crystal  space group  theory  result
TaFePtNi  P4mm  LAK  calculated VBM–CBM gap 0.00 eV
antiperovskite Fe3ZnN  -  MACE-MPA-0 (machine-learned potential)  longitudinal wave speed c_L in a polycrystal 5.958 km/s; transverse acoustic velocity v_T in polycrystalline form 3.226 km/s; elastic-constant Debye temperature T_D 486.0 K